Calculated properties

* Mo(110) (clean surface), surface Mo atom (bonded to 10 Mo, and to F and S of the adsorbate; level with the adsorbate-free surface's top heavy atom; one of 3 alike) beside reacted SF4 (split into S (on Mo) and 4 × F (on Mo)), coverage 0.89 × 10¹⁴ cm⁻²: r2SCAN ΔSCF on r2SCAN+rVV10 geometries (remark: its lab check passed, but had no case like this; other products may be lower) Mo 3d5/2 binding energy (referenced to the Fermi level, calibrated to one measured line) 227.92 eV, molybdenum 3d5/2 core-electron binding energy shift (ΔCEBE) from the same level in the substrate 0.02 eV, initial-state Mo 3d5/2 chemical shift referenced to the substrate signal 0.17 eV, final-state (screening) contribution to the Mo 3d5/2 binding energy shift from the substrate line -0.15 eV